Computed values

Crystal	Space group	Case	Method	Remark	Result
rhombohedral Hf2Ti2VN5	R-3m, no. 166	-	GGA-PBEsol	-	enthalpy of formation -1.71 eV atom⁻¹
monoclinic In7GaTe4Se4	Pm, no. 6	-	HSE06+D3(BJ)	-	calculated largest spacing between adjacent energy levels near the Fermi level 0.791 eV; calculated energy gap between occupied and unoccupied states 0.791 eV
Mo2GaC MAX phase	P6_3/mmc, no. 194	Cu dopant on a Ga site, site fraction 1/8	HSE	doubtful: it includes the strain energy of another functional's geometry	energy of substitution 0.81 eV
monoclinic InAl3B4As8	Cm, no. 8	P dopant on an As site (site 7 of 8), site fraction 1/24	PBEsol+D3(BJ)	-	N(E) within ~0.4 eV of EF 0.092 states/eV per atom
TiAu3Zn2	P4/mmm	(110) surface, 6.5 Å film	GGA-PBEsol	-	N(E) within ~0.2 eV of EF 0.618 states/eV per atom; maximum site-projected spin moment 0.000 μB
Mg3La2Pd2	C2/m	(100) surface, 9.6 Å film	GGA-PBEsol	-	surface energy σ 1.10 J m-2
monoclinic CdC2O4	P2_1/c, no. 14	Si dopant on a C site, 8.33% Si-doped	HSE	-	a-axis length 6.090 angstrom; b 5.332 angstrom; lattice parameter c 6.549 angstrom; mean distance between the dopant and its 2 nearest neighbours 1.577 angstrom; relative variation of the volume per atom 1.444 %
orthorhombic CrAlSe3	Cmc2_1, no. 36	two-dimensional (2D) nanosheet, 1-layer slab	rVV10	-	ionization energy 5.82 eV
monoclinic In3PSb2	Cm, no. 8	(010) face, 13.4 Å thick layer	WC	-	calculated smallest valence-to-conduction band gap at the same k-point 0.562 eV
hexagonal Y6FeSn2	P-62m, no. 189	(10-10) face, 13.9 Å thick layer	HSE	-	calculated energy gap 0.00 eV
tetragonal WFePd6	P4/mmm, no. 123	Mn dopant on a Fe site, site fraction 1/4	r2SCAN+rVV10	-	energy of substitution -1.40 eV
tetragonal Ta10Ge5Si	I422, no. 97	-	PET-OMat-S (machine-learned potential)	-	elastic modulus C44 116.1 GPa; Poisson's ratio (Voigt–Reuss–Hill average) 0.251
Co7Pd2Ni5	P3m1	-	LDA	doubtful: it includes the strain energy of another functional's geometry	enthalpy of formation 0.09 eV atom⁻¹
tetragonal MnIr3	I4/mmm, no. 139	-	PBEsol+DMFT	-	maximum PM-phase persistent d-shell moment 2.545 μB; maximum short-time (τ = 0) d-shell moment 3.047 μB
monoclinic Ge6S3Se2Te	Cm, no. 8	-	GGA-PBEsol	-	a-axis length 12.89 angstrom; b 3.880 angstrom; lattice parameter c 11.25 angstrom
Pt4Ag	-	(101)-oriented film, ~10 Å slab cut parallel to {531} of the cubic parent structure, with Ni occupying the outermost Pt sites	BEEF-vdW	-	magnetic moment 0.23 Bohr magnetons per atom
monoclinic BaRh2Si2	P2_1/c, no. 14	Co dopant on a Rh site (site 2 of 2), 6.25% Co-doped	r²SCAN	-	a-axis length 7.909 angstrom; b 6.696 angstrom; lattice parameter c 7.662 angstrom; mean distance between the dopant and its 4 nearest neighbours 2.260 angstrom; relative variation of the volume per atom -0.799 %
cubic LiScPdSn	F-43m, no. 216	Pb dopant on a Sn site, site fraction 1/8	MACE-MPA-0 (machine-learned potential)	-	energy of substitution 0.73 eV
orthorhombic Rh2InP	Pmmn, no. 59	-	PET-OMAD-S (machine-learned potential)	-	enthalpy of formation -0.68 eV atom⁻¹
B2NP	Pmn21	(100) surface, 10.0 Å film	r²SCAN	-	EA 4.00 eV
MoSi2-type OsAl2	-	(110) face, 8.9 Å thick layer	LAK	doubtful: it includes the strain energy of another functional's geometry	surface energy σ 2.06 J m-2
trigonal HfZr7S4	P-3m1, no. 164	middle pair	LDA	-	N(E) within ~0.4 eV of EF 0.589 states/eV per atom
tetragonal Nb5WMo4	P4/mmm, no. 123	-	r²SCAN	doubtful	N(E) within ~0.2 eV of EF 0.636 states/eV per atom
orthorhombic HfWO4	Cmmm, no. 65	(100) face, 13.5 Å thick layer	rev-vdW-DF2	-	electron work function 4.90 eV
orthorhombic CaCu2As2	Cmme, no. 67	-	r²SCAN	-	a-axis length 5.863 angstrom; b 5.885 angstrom; lattice parameter c 10.20 angstrom
cubic YPdNiIn	F-43m, no. 216	(110) face, 9.3 Å thick layer	r²SCAN	-	calculated energy gap 0.00 eV
trigonal Hf2Ta2CN3	P-3m1, no. 164	-	r2SCAN+SOC	-	N(E) within ~0.4 eV of EF 0.292 states/eV per atom
Ba2Mg6In	C2/m	(100) surface, 5.3 Å film	PET-OMat-S (machine-learned potential)	-	surface energy σ 0.43 J m-2
monoclinic Hf3CoGa3	C2/m, no. 12	(001) face, 12.4 Å thick layer	r²SCAN	-	mean NN distance 2.551 angstrom; z_max − z_min of the slab's atomic positions 10.87 angstrom; shortest interatomic contact 2.342 angstrom
trigonal Mg2Zn4SeTe5	P3m1, no. 156	-	HSEsol	-	calculated largest spacing between adjacent energy levels near the Fermi level 1.697 eV; calculated energy gap between occupied and unoccupied states 1.697 eV
rhombohedral AcScO3	R-3c, no. 167	neutral O vacancy, relative to the pure elements, supercell of 40 atoms	GAM	doubtful: it includes the strain energy of another functional's geometry	formation enthalpy 5.62 eV
tetragonal Nb2CrRu	P4/mmm, no. 123	-	WC	-	calculated energy gap 0.00 eV